First-principles data

DFT (PBEsol) gives K2InTlI6 [R3, No. 146] a C13 of 11.27 GPa, a C33 of 12.51 GPa, a C44 of 6.42 GPa, a polycrystalline Poisson's ratio ν (Hill average) of 0.364, a longitudinal wave speed cL in a polycrystal of 2.056 km s⁻¹ and a transverse elastic wave velocity in the polycrystal of 0.951 km s⁻¹.
DFT (PBEsol) gives Pt2NiAl [P4/mmm, No. 123] a C13 of 191.8 GPa, a C33 of 303.0 GPa, a C44 of 122.2 GPa, a polycrystalline Poisson's ratio ν (Hill average) of 0.314, a longitudinal wave speed cL in a polycrystal of 5.003 km s⁻¹ and a transverse elastic wave velocity in the polycrystal of 2.605 km s⁻¹.
DFT (PBEsol) predicts that Mo3Rh2Co [P-6m2, No. 187] has a C13 of 178.5 GPa, a C33 of 498.4 GPa, a C44 of 125.8 GPa, a largest atomic spin magnetic moment of 0.444 Bohr magnetons, a polycrystalline Poisson's ratio ν (Hill average) of 0.336 and a longitudinal wave speed cL in a polycrystal of 6.142 km s⁻¹.
vdW-DF-C09 gives CsNaHgTe2 [I-4m2, No. 119] a C13 of 14.37 GPa, a C33 of 31.26 GPa, a C44 of 12.86 GPa, a polycrystalline Poisson's ratio ν (Hill average) of 0.259, a longitudinal wave speed cL in a polycrystal of 2.522 km s⁻¹ and a transverse elastic wave velocity in the polycrystal of 1.439 km s⁻¹.
DFT (PBEsol) predicts that CaAgAsO4 [I-4, No. 82] has a C13 of 49.07 GPa, a C33 of 47.09 GPa, a C44 of 6.31 GPa, a polycrystalline Poisson's ratio ν (Hill average) of 0.443, a longitudinal wave speed cL in a polycrystal of 3.906 km s⁻¹ and a transverse elastic wave velocity in the polycrystal of 1.252 km s⁻¹.
DFT (PBEsol) gives BaSrAuGe [R3m, No. 160] a C13 of 7.16 GPa, a C33 of 25.01 GPa, a C44 of 2.32 GPa, an unscreened plasma energy averaged over polarisation directions of 2.300 eV, a Drude plasma frequency for light polarized in the basal plane of 2.683 eV and a free-carrier plasma energy in the c direction of 1.217 eV.
DFT (PBEsol) gives Pb3SnO6 [R-3, No. 148] a C13 of 56.76 GPa, a C33 of 157.1 GPa, a C44 of 51.20 GPa, a polycrystalline Poisson's ratio ν (Hill average) of 0.294, a longitudinal wave speed cL in a polycrystal of 4.227 km s⁻¹ and a transverse elastic wave velocity in the polycrystal of 2.284 km s⁻¹.
DFT (PBEsol) gives Pt2AgB [P-3m1, No. 164] a C13 of 176.1 GPa, a C33 of 223.5 GPa, a C44 of 69.63 GPa, an unscreened plasma energy averaged over polarisation directions of 5.280 eV, a Drude plasma frequency for light polarized in the basal plane of 4.796 eV and a free-carrier plasma energy in the c direction of 6.136 eV.
DFT (PBEsol) gives TaPt2 [I4/mmm, No. 139] a C13 of 191.7 GPa, a C33 of 497.9 GPa, a C44 of 104.1 GPa and a polycrystalline Poisson's ratio ν (Hill average) of 0.376.
DFT (PBEsol) predicts that RbLaSeTe [R3m, No. 160] has a C13 of 19.61 GPa, a C33 of 46.27 GPa, a C44 of 18.63 GPa, a polycrystalline Poisson's ratio ν (Hill average) of 0.262, a longitudinal wave speed cL in a polycrystal of 3.287 km s⁻¹ and a transverse elastic wave velocity in the polycrystal of 1.866 km s⁻¹.
DFT (PBEsol) gives TaPtCu [P-6m2] a C13 of 110.5 GPa, a C33 of 498.9 GPa, a C44 of 53.22 GPa, an unscreened plasma energy averaged over polarisation directions of 6.132 eV, a Drude plasma frequency for light polarized in the basal plane of 5.459 eV and a free-carrier plasma energy in the c direction of 7.293 eV.
DFT-LDA predicts that Mo2SSeTe2 [R3m, No. 160] has a C13 of 20.22 GPa, a C33 of 54.54 GPa, a C44 of 23.77 GPa and a polycrystalline Poisson's ratio ν (Hill average) of 0.214.
DFT (PBEsol) predicts that Pd2AgZn [P4/mmm, No. 123] has a C13 of 149.1 GPa, a C33 of 180.6 GPa, a C44 of 88.02 GPa, a polycrystalline Poisson's ratio ν (Hill average) of 0.356, a longitudinal wave speed cL in a polycrystal of 4.549 km s⁻¹ and a transverse elastic wave velocity in the polycrystal of 2.151 km s⁻¹.
SG4 predicts that SrCaNBr [P-3m1, No. 164] has a C13 of 26.44 GPa, a C33 of 101.6 GPa, a C44 of 28.81 GPa, a polycrystalline Poisson's ratio ν (Hill average) of 0.247, a longitudinal wave speed cL in a polycrystal of 4.821 km s⁻¹ and a transverse elastic wave velocity in the polycrystal of 2.796 km s⁻¹.
DFT (PBEsol) predicts that Ag4I3Br [I-42m, No. 121] has a C13 of 32.53 GPa, a C33 of 38.62 GPa, a C44 of 9.03 GPa, a polycrystalline Poisson's ratio ν (Hill average) of 0.420, a longitudinal wave speed cL in a polycrystal of 2.722 km s⁻¹ and a transverse elastic wave velocity in the polycrystal of 1.012 km s⁻¹.
DFT (PBEsol) predicts that NiCuZnAl [P4mm, No. 99] has a C13 of 139.0 GPa, a C33 of 168.6 GPa, a C44 of 111.1 GPa, an unscreened plasma energy averaged over polarisation directions of 7.535 eV, a Drude plasma frequency for light polarized in the basal plane of 7.530 eV and a free-carrier plasma energy in the c direction of 7.544 eV.
DFT (PBEsol) predicts that Ti2Ru3Sb2 [R3m, No. 160] has a C13 of 129.9 GPa, a C33 of 312.2 GPa, a C44 of 82.79 GPa, a polycrystalline Poisson's ratio ν (Hill average) of 0.301, a longitudinal wave speed cL in a polycrystal of 5.849 km s⁻¹ and a transverse elastic wave velocity in the polycrystal of 3.118 km s⁻¹.
r2SCAN meta-GGA gives Pd2SSe [P-4m2, No. 115] a C13 of 94.76 GPa, a C33 of 222.9 GPa, a C44 of 9.27 GPa, a polycrystalline Poisson's ratio ν (Hill average) of 0.419, a longitudinal wave speed cL in a polycrystal of 4.308 km s⁻¹ and a transverse elastic wave velocity in the polycrystal of 1.607 km s⁻¹.
DFT (PBEsol) predicts that trigonal Ti2C [R-3m, No. 166] has a C13 of 68.28 GPa, a C33 of 228.9 GPa, a C44 of 54.17 GPa, a polycrystalline Poisson's ratio ν (Hill average) of 0.263, a longitudinal wave speed cL in a polycrystal of 7.363 km s⁻¹ and a transverse elastic wave velocity in the polycrystal of 4.173 km s⁻¹.
DFT (PBEsol) gives Cd7S6Se [R3m] a C13 of 42.76 GPa, a C33 of 94.51 GPa, a C44 of 14.82 GPa, a polycrystalline Poisson's ratio ν (Hill average) of 0.368, a longitudinal wave speed cL in a polycrystal of 4.077 km s⁻¹ and a transverse elastic wave velocity in the polycrystal of 1.861 km s⁻¹.
DFT (PBEsol) gives RbLaSe2 [P-3m1, No. 164] a C13 of 16.25 GPa, a C33 of 60.11 GPa, a C44 of 13.42 GPa, a polycrystalline Poisson's ratio ν (Hill average) of 0.281, a longitudinal wave speed cL in a polycrystal of 3.426 km s⁻¹ and a transverse elastic wave velocity in the polycrystal of 1.892 km s⁻¹.
DFT (PBEsol) predicts that Na2LaO6I [R-3] has a C13 of 63.13 GPa, a C33 of 139.8 GPa, a C44 of 56.23 GPa, a polycrystalline Poisson's ratio ν (Hill average) of 0.275, a longitudinal wave speed cL in a polycrystal of 5.694 km s⁻¹ and a transverse elastic wave velocity in the polycrystal of 3.171 km s⁻¹.
HISS+SOC gives BaSrS2O8 [R-3, No. 148] a C13 of 35.13 GPa, a C33 of 55.09 GPa, a C44 of 34.70 GPa, a polycrystalline Poisson's ratio ν (Hill average) of 0.292, a longitudinal wave speed cL in a polycrystal of 4.426 km s⁻¹ and a transverse elastic wave velocity in the polycrystal of 2.397 km s⁻¹.
DFT (PBEsol) gives Ca2MgY [P4mm, No. 99] a C13 of 22.10 GPa, a C33 of 31.85 GPa, a C44 of 20.06 GPa, an unscreened plasma energy averaged over polarisation directions of 2.554 eV, a Drude plasma frequency for light polarized in the basal plane of 2.592 eV and a free-carrier plasma energy in the c direction of 2.476 eV.
DFT (PBEsol) predicts that PbCdSSe [P3m1, No. 156] has a C13 of 36.69 GPa, a C33 of 75.29 GPa, a C44 of 14.06 GPa, a polycrystalline Poisson's ratio ν (Hill average) of 0.351, a longitudinal wave speed cL in a polycrystal of 3.301 km s⁻¹ and a transverse elastic wave velocity in the polycrystal of 1.582 km s⁻¹.
r2SCAN meta-GGA gives BaLa2HfO6 [R3] a C13 of 67.37 GPa, a C33 of 109.9 GPa, a C44 of 35.39 GPa, a polycrystalline Poisson's ratio ν (Hill average) of 0.338, a longitudinal wave speed cL in a polycrystal of 4.825 km s⁻¹ and a transverse elastic wave velocity in the polycrystal of 2.389 km s⁻¹.
DFT (PBEsol) predicts that TiRu2Sb [P4/mmm, No. 123] has a C13 of 173.0 GPa, a C33 of 316.9 GPa, a C44 of 90.59 GPa, an unscreened plasma energy averaged over polarisation directions of 3.779 eV, a Drude plasma frequency for light polarized in the basal plane of 3.040 eV and a free-carrier plasma energy in the c direction of 4.934 eV.
DFT (PBEsol) gives Cd5S2Te3 [I-4m2, No. 119] a C13 of 41.92 GPa, a C33 of 55.54 GPa, a C44 of 20.39 GPa, a polycrystalline Poisson's ratio ν (Hill average) of 0.360, a longitudinal wave speed cL in a polycrystal of 3.490 km s⁻¹ and a transverse elastic wave velocity in the polycrystal of 1.634 km s⁻¹.
DFT (PBEsol) gives CsBe4P3 [P4/mmm, No. 123] a C13 of 25.63 GPa, a C33 of 90.32 GPa, a C44 of 40.27 GPa, a polycrystalline Poisson's ratio ν (Hill average) of 0.190, a longitudinal wave speed cL in a polycrystal of 5.933 km s⁻¹ and a transverse elastic wave velocity in the polycrystal of 3.671 km s⁻¹.
DFT (PBEsol) predicts that MoGaSb [I4mm, No. 107] has a C13 of 87.96 GPa, a C33 of 282.5 GPa, a C44 of 131.2 GPa, an unscreened plasma energy averaged over polarisation directions of 1.829 eV, a Drude plasma frequency for light polarized in the basal plane of 1.707 eV and a free-carrier plasma energy in the c direction of 2.051 eV.
DFT-LDA predicts that SrCa2Te3 [P-3m1, No. 164] has a C13 of 30.91 GPa, a C33 of 67.45 GPa, a C44 of 35.54 GPa, a polycrystalline Poisson's ratio ν (Hill average) of 0.248, a longitudinal wave speed cL in a polycrystal of 4.009 km s⁻¹ and a transverse elastic wave velocity in the polycrystal of 2.321 km s⁻¹.
DFT (PBEsol) gives HfZrRh2As2 [R3m] a C13 of 115.8 GPa, a C33 of 264.6 GPa, a C44 of 56.63 GPa, a polycrystalline Poisson's ratio ν (Hill average) of 0.333, a longitudinal wave speed cL in a polycrystal of 5.121 km s⁻¹ and a transverse elastic wave velocity in the polycrystal of 2.566 km s⁻¹.